DFT results

a-SiO$_{2}$ slab with 4.1 surface OH per nm², reaction O-H* + Ru(EtCp)2 → O-Ru(EtCp)* + EtCpH (Ru(EtCp)2 = bis(ethylcyclopentadienyl)ruthenium) at a full inhibitor layer of octylphosphonic acid (bound by OctPO3H2 + OH* → PC8H18O3* + H2O; 4.1 per nm²), less one molecule per cell,, A = 1.45 nm² per cell; HSE06-D3(BJ)//r²SCAN+rVV10 (remark: not checked against measurements; one patch of a glass that a learned potential made; the reference layer relaxed to a lower form; the slab has a lower form); final-state energy with products adsorbed, relative to reactants at infinite separation 1.77 eV
hydroxylated h-La$_{2}$O$_{3}$(0001) with 10.0 OH nm⁻², reaction [C6H6N]* + Ru(EtCp)2 → EtCp* + [C6H6N]Ru(EtCp) (Ru(EtCp)2 = bis(ethylcyclopentadienyl)ruthenium) at a full inhibitor layer of aniline (bound by aniline + OH* → C6H6N* + H2O; 3.3 per nm²), less one molecule per cell,, A = 1.20 nm² per cell; ωB97M-V//r²SCAN+rVV10 (remark: not checked against measurements; the slab has a lower form; the surface has many forms, and lower ones may exist); reaction energy to the fully separated products, referenced to the separated reactants 3.14 eV
TiN(100) (clean surface), reaction RuCpEt(CO)2 → Ru(C5H5)(CO)2* + Et* (RuCpEt(CO)2 = dicarbonyl(cyclopentadienyl)(ethyl)ruthenium) at a full inhibitor layer of bis(dimethylamino)dimethylsilane (bound by SiMe2(NMe2)2 → SiC4H12N* + C2H6N*; 1.1 per nm²), less one molecule per cell,, A = 1.78 nm² per cell; rev-vdW-DF2//r²SCAN+rVV10 (remark: not checked against measurements); final-state energy with products adsorbed, relative to reactants at infinite separation -1.48 eV
Mo(110) surface covered by half a monolayer of oxygen on triply coordinated sites in a (2×1) pattern, reaction [C4H9S]* + MoO2Cl2 → Cl* + [C4H9S]MoO2Cl at a full inhibitor layer of butanethiol (bound by BuSH → C4H9S* + ½ H2; 5.0 per nm²), less one molecule per cell,, A = 1.82 nm² per cell; r²SCAN+rVV10 (remark: not checked against measurements; the reference layer relaxed to a lower form); final-state energy with products adsorbed, relative to reactants at infinite separation -0.83 eV
amorphous MoO3 with 4.1 OH per nm² (a model of molybdenum's native oxide), carrying the product of Mo(MeCp)(CO)2(NO) → Mo(MeCp)(CO)(NO)* + CO, reaction Mo(MeCp)(CO)(NO)* + H2 → MoH(MeCp)(CO)(NO)* + H* (with that H on an atom that held the fragment, with further changes of bonds), A = 1.46 nm² per cell; r²SCAN+rVV10 (remark: not checked against measurements; one patch of a glass that a learned potential made; other bonds change too; the precursor's own reaction is doubtful); final-state energy with products adsorbed, relative to reactants at infinite separation -0.36 eV
Cu (111), bare, reaction [C8H17S]* + RuO4 → [C8H17S]ORuO3* at a full inhibitor layer of 1-octanethiol (bound by OctSH → C8H17S* + ½ H2; 6.1 per nm²), A = 1.48 nm² per cell; r²SCAN+rVV10 (remark: not checked against measurements); final-state energy with products adsorbed, relative to reactants at infinite separation -0.96 eV
Co (0001), bare, reaction [C2H5O]* + MoCl5 → Cl* + [C2H5O]MoCl4* at a full inhibitor layer of ethanol (bound by EtOH → C2H5O* + ½ H2; 5.4 per nm²), less one molecule per cell,, A = 1.47 nm² per cell; optB88-vdW//r²SCAN+rVV10 (remark: not checked against measurements; the reference layer relaxed to a lower form); final-state energy with products adsorbed, relative to reactants at infinite separation -3.52 eV; reaction energy to the fully separated products, referenced to the separated reactants -0.59 eV
a-Al$_{2}$O$_{3}$ slab with 7.2 surface OH per nm², reaction Ru(dmpd)2 → Ru(dmpd)* + dmpd* (Ru(dmpd)2 = bis(2,4-dimethylpentadienyl)ruthenium), A = 2.22 nm² per cell; optB88-vdW//r²SCAN+rVV10 (remark: not checked against measurements; one patch of a glass that a learned potential made; other bonds change too; the slab has a lower form); annealed-surface reaction energy, separated reactants to adsorbed products 1.01 eV
clean c-TaN(100), distorted, reaction MoCl5 → MoCl4* + Cl* at a full inhibitor layer of 3-hexyne (bound by hexyne → C6H9* + ½ H2; 3.2 per nm²), A = 1.54 nm² per cell; optB88-vdW//r²SCAN+rVV10 (remark: not checked against measurements; its electronic state is in doubt; the ideal slab's distortion is peculiar to this cell; the inhibitors move aside, over an unknown barrier); final-state energy with products adsorbed, relative to reactants at infinite separation 0.05 eV
dimerized Si(100)-(2×1) slab bearing one NH$_{2}$ per dimer along one side of the row and one H per dimer along the other, reaction Si-H* + Hf(MeCp)2Me(OMe) → Si-Hf(MeCp)2(OMe)* + CH4 (Hf(MeCp)2Me(OMe) = methoxo(methyl)bis(methylcyclopentadienyl)hafnium), A = 1.18 nm² per cell; r²SCAN+rVV10 (remark: not checked against measurements); reaction energy to the fully separated products, referenced to the separated reactants -0.70 eV; overall reaction energy, separated reactants to separated products (annealed surface) -0.88 eV
disordered RuO$_{2}$ on Ru(0001) with an OH density of 3.8 nm⁻² (ruthenium native-oxide model), reaction MoCl5 → MoCl4* + Cl* at a full inhibitor layer of 3-hexyne (bound by hexyne → C6H10*; 0.6 per nm²), A = 1.57 nm² per cell; r²SCAN+rVV10 (remark: not checked against measurements; one patch of a glass that a learned potential made); final-state energy with products adsorbed, relative to reactants at infinite separation -2.03 eV
4H-SiC(0001), with one OH on each top Si atom, reaction O-H* + Hf(MeCp)2Me(OMe) → O-Hf(MeCp)2Me* + MeOH (Hf(MeCp)2Me(OMe) = methoxo(methyl)bis(methylcyclopentadienyl)hafnium), 0.98 nm² cell; HSE06-D3(BJ)//r²SCAN+rVV10 (remark: not checked against measurements; on the hexagonally stacked one of this polytype's two terraces); reaction energy to the fully separated products, referenced to the separated reactants 0.52 eV
hydroxylated m-ZrO$_{2}$($\bar{1}$11) surface (4.5 bridging OH/nm²), reaction Zr(NMe2)4 → Zr(NMe2)4* (between the inhibitors; Zr(NMe2)4 = tetrakis(dimethylamido)zirconium) at a full inhibitor layer of butanethiol (bound by BuSH + OH* → C4H9S* + H2O; 3.0 per nm²), less one molecule per cell,, A = 1.33 nm² per cell; ωB97M-V//r²SCAN+rVV10 (remark: not checked against measurements); final-state energy with products adsorbed, relative to reactants at infinite separation -2.31 eV
Pt (111), bare, reaction Ru(tmm)(CO)3 → C7H5O3Ru* + H* (by C-H scission; Ru(tmm)(CO)3 = tricarbonyl(trimethylenemethane)ruthenium) at a full inhibitor layer of pyridine (bound by pyridine → C5H4N* + ½ H2; 4.2 per nm²), less one molecule per cell,, A = 1.67 nm² per cell; optB88-vdW//r²SCAN+rVV10 (remark: not checked against measurements; the inhibitors move aside, over an unknown barrier); final-state energy with products adsorbed, relative to reactants at infinite separation -1.03 eV
W (110), bare, reaction Mo(cht)(CO)3 → Mo(cht)(CO)2* + CO* (Mo(cht)(CO)3 = tricarbonyl(cycloheptatriene)molybdenum) at a full inhibitor layer of aniline (bound by aniline → C6H6N* + ½ H2; 2.7 per nm²), A = 1.48 nm² per cell; rev-vdW-DF2//r²SCAN+rVV10 (remark: not checked against measurements); final-state energy with products adsorbed, relative to reactants at infinite separation -1.33 eV
amorphous Si3N4 with 4.3 NH2 and 4.3 NH per nm², reaction N-H* + HfCl4 → N-HfCl3* + HCl at a full inhibitor layer of pinacolborane (bound by HBpin + H* → BC6H12O2* + H2; 1.7 per nm²), 1.16 nm² cell; ωB97M-V//r²SCAN+rVV10 (remark: not checked against measurements; its edge-sharing tetrahedra may be unusually reactive; one patch of a glass that a learned potential made; the slab has a lower form); final-state energy with products adsorbed, relative to reactants at infinite separation -0.84 eV
Ru (0001), bare, reaction Ru(tmm)(CO)3 → Ru(tmm)(CO)2* + CO* (Ru(tmm)(CO)3 = tricarbonyl(trimethylenemethane)ruthenium) at a full inhibitor layer of (tert-butyl)(dimethylamino)dimethylsilane (bound by SiMe2(tBu)(NMe2) → SiC8H20N* + ½ H2; 1.9 per nm²), A = 1.57 nm² per cell; rev-vdW-DF2//r²SCAN+rVV10 (remark: not checked against measurements; the inhibitors move aside, over an unknown barrier); final-state energy with products adsorbed, relative to reactants at infinite separation -1.56 eV
amorphous HfO2 with 6.7 OH per nm², reaction OH* + OctPO3H2 → C8H18O3P* + H2O (with further changes of bonds; OctPO3H2 = octylphosphonic acid), 2.39 nm² cell; HSE06-D3(BJ)//r²SCAN+rVV10 (remark: not checked against measurements; one patch of a glass that a learned potential made; other bonds change too); reaction energy to the fully separated products, referenced to the separated reactants -2.73 eV
a-Ta$_{2}$O$_{5}$ slab with 4.7 surface OH per nm², reaction O-H* + Ru(cymene)(chd) → O-Ru(chd)(cymene·H)* (Ru(cymene)(chd) = (1,3-cyclohexadiene)(p-cymene)ruthenium), A = 1.27 nm² per cell; r²SCAN+rVV10 (remark: not checked against measurements; one patch of a glass that a learned potential made; the slab has a lower form); final-state energy with products adsorbed, relative to reactants at infinite separation -0.51 eV
OH-terminated wz-CoO(0001), 5.7 bridge-bonded OH per nm², a model for cobalt's native oxide, reaction O-[C6H11]* + MoO2Cl2 → O-MoOCl2(O[C6H11])* at a full inhibitor layer of 3-hexyne (bound by hexyne + H* → C6H11*; 2.8 per nm²), less one molecule per cell,, A = 1.40 nm² per cell; optB88-vdW//r²SCAN+rVV10 (remark: not checked against measurements; other bonds change too; this method nearly closes the oxide's gap); final-state energy with products adsorbed, relative to reactants at infinite separation -1.75 eV
bare TiSi$_{2}$(001) in the C54 phase, reaction MoCl5 → MoCl4* + Cl* at a full inhibitor layer of ethanol (bound by EtOH → C2H5O* + H*; 5.1 per nm²), less one molecule per cell,, A = 1.57 nm² per cell; rev-vdW-DF2//r²SCAN+rVV10 (remark: not checked against measurements; the inhibitors move aside, over an unknown barrier; the slab has a lower form); final-state energy with products adsorbed, relative to reactants at infinite separation -2.74 eV
amorphous InGaZnO4 with 6.9 OH per nm², reaction O-H* + MoF6 → O-MoF5* + HF (with that O pulled off the surface in the product's settled form), 1.16 nm² cell; rev-vdW-DF2//r²SCAN+rVV10 (remark: not checked against measurements; one patch of a glass that a learned potential made; the slab has a lower form); overall reaction energy, separated reactants to separated products (annealed surface) -0.71 eV
amorphous WO3 with 4.1 OH per nm² (a model of tungsten's native oxide), carrying the product of O-H* + Ru(cymene)(chd) → O-Ru(chd)(cymene·H)*, reaction Ru(chd)(cymene·H)* + H2 → RuH(chd)* + cymene·H2 (with further changes of bonds), A = 1.46 nm² per cell; optB88-vdW//r²SCAN+rVV10 (remark: not checked against measurements; one patch of a glass that a learned potential made; other bonds change too); final-state energy with products adsorbed, relative to reactants at infinite separation -0.21 eV; reaction energy to the fully separated products, referenced to the separated reactants 1.44 eV; energy required to desorb the gaseous product 1.65 eV
bare tetragonal W2N(001), of the β-Mo2N type, reaction Ru(EtCp)2 → C14H17Ru* + H* (by C-H scission, with the H going to the surface's N; Ru(EtCp)2 = bis(ethylcyclopentadienyl)ruthenium), 1.46 nm² cell; optB88-vdW//r²SCAN+rVV10 (remark: not checked against measurements; its electronic state is in doubt; the slab has a lower form); final-state energy with products adsorbed, relative to reactants at infinite separation -2.52 eV